Calculated properties

At the r2SCAN meta-GGA level, an O atom (bonded to 1 In, 1 Ga and 2 Zn; 3.79 Å from the defect) at interstitial H (charge -1; as a hydroxyl; nearest metals Ga at 2.5 Å, Zn at 2.5 Å, Zn at 2.6 Å, Ga at 2.7 Å and In at 2.9 Å) in amorphous In-Ga-Zn oxide (In:Ga:Zn = 1:3:2) (remark: such values missed their lab check; a learned potential made the glass; metals trap two of the electrons, and in HSE06 such forms are almost never as stable as charge +1; includes a lasting rearrangement of the glass) shows a quadrupole coupling C_Q of ¹⁷O of -4.24 MHz and a field-gradient asymmetry η of 0.12. According to HSE06 on r2SCAN geometries, an O atom (bonded to 3 Ga at 1.84 to 1.91 Å) in a-Ga-Zn-O (cation ratio Ga:Zn = 2:1) (defect-free, quenched sample 8) (remark: such values missed their lab check; a learned potential made the glass) has a quadrupole coupling C_Q of ¹⁷O of 5.35 MHz. At the LAK on r2SCAN geometries level, an O atom (bonded to 1 In and 2 Ga; 2.69 Å from the defect) at interstitial H (charge -1; as H on metal; nearest metals In at 1.8 Å, Ga at 1.9 Å, Ga at 2.6 Å, In at 2.7 Å and Ga at 3.2 Å) in a-In-Ga-O (cation ratio In:Ga = 1:2) (remark: such values missed their lab check; a learned potential made the glass; usually not the lowest form at this charge) shows a quadrupole coupling C_Q of ¹⁷O of 4.94 MHz. At the HSE06 on r2SCAN geometries level, an O atom (bonded to 2 Ga and 1 Zn at 1.83 to 1.92 Å) in amorphous In-Ga-Zn-O (In:Ga:Zn = 1:2:1) (defect-free, quenched sample 5) (remark: such values missed their lab check; a learned potential made the glass) shows a quadrupole coupling C_Q of ¹⁷O of -4.37 MHz. According to LAK on r2SCAN geometries, an O atom (bonded to 3 Ga; 2.65 Å from the defect) at an O vacancy holding one H (charge +1; as H on metal; the missing O was bonded to 3 Ga; nearest metals Ga at 1.9 Å, Ga at 2.2 Å, Ga at 2.6 Å, Ga at 2.7 Å and Ga at 2.9 Å) in amorphous Ga2O3 (remark: such values missed their lab check; a learned potential made the glass) has a quadrupole coupling C_Q of ¹⁷O of 4.92 MHz. According to HSE06 on r2SCAN geometries, an O atom (bonded to 2 In and 1 Zn; 2.82 Å from the defect) at an O vacancy with one H 3.7 Å away (charge -1; as H on metal; the missing O was bonded to 1 In and 2 Zn; the metals nearest to the vacant site are Zn at 1.7 Å, In at 1.8 Å, Zn at 1.8 Å, Zn at 3.0 Å and In at 3.4 Å) in a-In-Zn-O (cation ratio In:Zn = 2:1) (remark: such values missed their lab check; a learned potential made the glass; it may ionize in a larger cell; metals trap two of the electrons, and in HSE06 such forms are almost never as stable as charge +1) has a quadrupole coupling C_Q of ¹⁷O of 5.46 MHz. According to LAK on r2SCAN geometries, an O atom (bonded to 3 In and 1 Zn; 3.21 Å from the defect) at interstitial H (charge +1; as a hydroxyl; nearest metals Zn at 2.5 Å, In at 2.6 Å, In at 2.6 Å, In at 3.0 Å and Zn at 3.2 Å) in a-In-Zn-O (cation ratio In:Zn = 5:1) (remark: such values missed their lab check; a learned potential made the glass) has a quadrupole coupling C_Q of ¹⁷O of 2.18 MHz. According to HSE06 on r2SCAN geometries, an O atom (bonded to 3 Ga; 3.77 Å from the defect) at interstitial H (charge +1; as a hydroxyl; nearest metals Ga at 2.4 Å, In at 2.8 Å, Ga at 2.8 Å, Ga at 3.0 Å and In at 3.1 Å) in amorphous In-Ga-Zn-O (In:Ga:Zn = 1:4:1) (remark: such values missed their lab check; a learned potential made the glass) has a quadrupole coupling C_Q of ¹⁷O of 5.17 MHz. According to HSE06 on r2SCAN geometries, an O atom (bonded to 4 Zn; 2.82 Å from the defect) at interstitial H (charge -1; as H on metal; nearest metals Zn at 1.6 Å, Zn at 1.8 Å, Zn at 3.0 Å, Zn at 3.0 Å and Zn at 3.2 Å) in a-Ga-Zn-O (cation ratio Ga:Zn = 1:5) (remark: such values missed their lab check; a learned potential made the glass; usually not the lowest form at this charge) has a quadrupole coupling C_Q of ¹⁷O of -3.15 MHz. At the r2SCAN meta-GGA level, an O atom (bonded to 4 Zn; 2.97 Å from the defect) at an O vacancy (charge +2; the missing O was bonded to 1 In and 3 Zn; nearest metals Zn at 2.2 Å, Zn at 2.4 Å, Zn at 2.4 Å, In at 2.6 Å and Zn at 3.1 Å) in a-In-Zn-O (cation ratio In:Zn = 1:3) (remark: such values missed their lab check; a learned potential made the glass; the sign means little, as η is near 1) shows a quadrupole coupling C_Q of ¹⁷O of -1.32 MHz and a field-gradient asymmetry η of 0.90. At the HSE06 on r2SCAN geometries level, an O atom (bonded to 3 Ga; 2.53 Å from the defect) at an O vacancy with one H 2.9 Å away (charge -1; as H on metal; the missing O was bonded to 3 Ga; the metals nearest to the vacant site are Ga at 1.5 Å, Ga at 1.6 Å, Ga at 2.1 Å, Ga at 3.1 Å and Ga at 3.5 Å) in a-Ga-Zn-O (cation ratio Ga:Zn = 5:1) (remark: such values missed their lab check; a learned potential made the glass; metals trap two of the electrons) shows a quadrupole coupling C_Q of ¹⁷O of 5.17 MHz. According to r2SCAN meta-GGA, an O atom (bonded to 2 In and 2 Zn; 3.61 Å from the defect) at interstitial H (charge -1; as a hydroxyl; nearest metals Zn at 2.3 Å, In at 2.5 Å, Zn at 2.6 Å, In at 2.8 Å and In at 2.8 Å) in amorphous In-Ga-Zn-O (In:Ga:Zn = 2:1:3) (remark: such values missed their lab check; a learned potential made the glass; it may ionize in a larger cell; metals trap two of the electrons, and in HSE06 such forms are almost never as stable as charge +1) has a quadrupole coupling C_Q of ¹⁷O of 2.46 MHz and a field-gradient asymmetry η of 0.73. According to LAK on r2SCAN geometries, an O atom (bonded to 2 Ga and 1 Zn; 1.67 Å from the defect) at an O vacancy holding one H (charge -1; as H on metal; the missing O was bonded to 2 Ga and 1 Zn; nearest metals Ga at 1.7 Å, Zn at 1.9 Å, Ga at 2.5 Å, Zn at 3.2 Å and Ga at 3.3 Å) in amorphous In-Ga-Zn-O (In:Ga:Zn = 1:3:6) (remark: such values missed their lab check; a learned potential made the glass; it may ionize in a larger cell; metals trap two of the electrons, and in HSE06 such forms are almost never as stable as charge +1) has a quadrupole coupling C_Q of ¹⁷O of 3.04 MHz. According to LAK on r2SCAN geometries, an O atom (bonded to 2 Ga and 1 Zn; 3.82 Å from the defect) at an O vacancy with one H 4.2 Å away (charge -1; as H on metal; the missing O was bonded to 1 In and 3 Zn; the metals nearest to the vacant site are Ga at 1.5 Å, In at 1.8 Å, Zn at 2.5 Å, Zn at 2.6 Å and Zn at 3.3 Å) in amorphous In-Ga-Zn-O (In:Ga:Zn = 1:1:4) (remark: such values missed their lab check; a learned potential made the glass; metals trap two of the electrons, and in HSE06 such forms are almost never as stable as charge +1) has a quadrupole coupling C_Q of ¹⁷O of 4.95 MHz. According to r2SCAN meta-GGA, an O atom (bonded to 2 In and 1 Ga at 1.90 to 2.19 Å) in a-In-Ga-O (cation ratio In:Ga = 3:1) (defect-free, quenched sample 6) (remark: such values missed their lab check; a learned potential made the glass) has a quadrupole coupling C_Q of ¹⁷O of 4.88 MHz and a field-gradient asymmetry η of 0.47. At the r2SCAN meta-GGA level, an O atom (bonded to 4 In; to 3 In without the defect; 3.82 Å from the defect) at interstitial H (charge +1; as a hydroxyl; nearest metals Ga at 2.3 Å, Ga at 2.5 Å, In at 2.7 Å, In at 2.8 Å and Ga at 3.3 Å) in a-In-Ga-O (cation ratio In:Ga = 1:1) (remark: such values missed their lab check; a learned potential made the glass; includes a lasting rearrangement of the glass; the sign means little, as η is near 1) shows a quadrupole coupling C_Q of ¹⁷O of 2.50 MHz and a field-gradient asymmetry η of 0.90. According to HSE06 on r2SCAN geometries, an O atom (bonded to 2 Ga and 1 Zn; 2.91 Å from the defect) at an O vacancy holding one H (charge +1; as H on metal; the missing O was bonded to 1 Ga and 3 Zn; nearest metals Zn at 2.0 Å, Zn at 2.0 Å, Ga at 2.1 Å, Zn at 2.1 Å and Ga at 3.2 Å) in a-Ga-Zn-O (cation ratio Ga:Zn = 1:1) (remark: such values missed their lab check; a learned potential made the glass) has a quadrupole coupling C_Q of ¹⁷O of 5.23 MHz. According to r2SCAN meta-GGA, an O atom (bonded to 1 In and 3 Zn; 2.91 Å from the defect) at an O vacancy with one H 2.7 Å away (charge -1; as H on metal; the missing O was bonded to 1 In and 3 Zn; the metals nearest to the vacant site are Zn at 1.6 Å, Zn at 1.8 Å, In at 2.0 Å, Zn at 2.2 Å and Zn at 3.1 Å) in amorphous In-Ga-Zn-O (In:Ga:Zn = 5:1:6) (remark: such values missed their lab check; a learned potential made the glass; it may ionize in a larger cell; metals trap two of the electrons, and in HSE06 such forms are almost never as stable as charge +1) has a quadrupole coupling C_Q of ¹⁷O of 2.65 MHz and a field-gradient asymmetry η of 0.57. According to r2SCAN meta-GGA, an O atom (bonded to 3 In at 2.02 to 2.18 Å) in amorphous In-Ga-Zn-O (In:Ga:Zn = 2:3:1) (defect-free, quenched sample 4) (remark: such values missed their lab check; a learned potential made the glass) has a quadrupole coupling C_Q of ¹⁷O of 5.95 MHz and a field-gradient asymmetry η of 0.11. According to LAK on r2SCAN geometries, an O atom (bonded to 2 In and 2 Ga; to 1 In and 2 Ga without the defect; 3.27 Å from the defect) at interstitial H (charge -1; as a hydroxyl; nearest metals Ga at 2.5 Å, In at 2.5 Å, In at 2.9 Å, In at 2.9 Å and Ga at 2.9 Å) in a-In-Ga-O (cation ratio In:Ga = 2:1) (remark: such values missed their lab check; a learned potential made the glass; metals trap two of the electrons, and in HSE06 such forms are almost never as stable as charge +1; includes a lasting rearrangement of the glass) has a quadrupole coupling C_Q of ¹⁷O of -1.42 MHz. At the HSE06 on r2SCAN geometries level, an O atom (bonded to 2 In and 1 Ga; 3.81 Å from the defect) at an O vacancy with one H 2.2 Å away (charge -1; as H on metal; the missing O was bonded to 1 Ga and 2 Zn; the metals nearest to the vacant site are Zn at 1.6 Å, Ga at 1.7 Å, Zn at 1.7 Å, Zn at 2.7 Å and Zn at 3.3 Å) in non-crystalline InGaZnO4 (remark: such values missed their lab check; a learned potential made the glass; it may ionize in a larger cell; metals trap two of the electrons, and in HSE06 such forms are almost never as stable as charge +1) shows a quadrupole coupling C_Q of ¹⁷O of 5.11 MHz. According to HSE06 on r2SCAN geometries, an O atom (neighbours Ga at 1.86 Å (which has 5 O), Zn at 2.05 Å (4 O), In at 2.14 Å (5 O), In at 2.30 Å (6 O); 2.92 Å from the defect) at an O vacancy holding two H (charge 0; as two H on metals; the missing O was bonded to 2 In and 2 Ga; nearest metals Ga at 1.6 Å, Ga at 1.9 Å, In at 2.9 Å, In at 3.4 Å and In at 3.5 Å) in amorphous In-Ga-Zn oxide (In:Ga:Zn = 3:2:1) (remark: such values missed their lab check; a learned potential made the glass; includes a lasting rearrangement of the glass; the sign means little, as η is near 1) has a quadrupole coupling C_Q of ¹⁷O of 1.81 MHz and a field-gradient asymmetry η of 0.98. According to r2SCAN meta-GGA, an O atom (bonded to 2 In and 2 Zn; 2.68 Å from the defect) at an O vacancy holding two H (charge +2; as one H on metal and a hydroxyl; the missing O was bonded to 2 In and 2 Zn; nearest metals Zn at 1.9 Å, In at 2.1 Å, Zn at 2.6 Å, In at 3.0 Å and In at 3.6 Å) in a-In-Zn-O (cation ratio In:Zn = 1:1) (remark: such values missed their lab check; a learned potential made the glass) has a quadrupole coupling C_Q of ¹⁷O of 2.13 MHz and a field-gradient asymmetry η of 0.62. According to r2SCAN meta-GGA, an O atom (bonded to 2 In, 1 Ga and 1 Zn; 2.72 Å from the defect) at an O vacancy with one H 2.6 Å away (charge -1; as H on metal; the missing O was bonded to 2 In and 2 Zn; the metals nearest to the vacant site are Zn at 1.6 Å, In at 1.9 Å, In at 2.1 Å, Zn at 2.5 Å and Zn at 3.5 Å) in amorphous In-Ga-Zn oxide (In:Ga:Zn = 2:1:1) (remark: such values missed their lab check; a learned potential made the glass; metals trap two of the electrons, and in HSE06 such forms are almost never as stable as charge +1) has a quadrupole coupling C_Q of ¹⁷O of -3.03 MHz and a field-gradient asymmetry η of 0.63.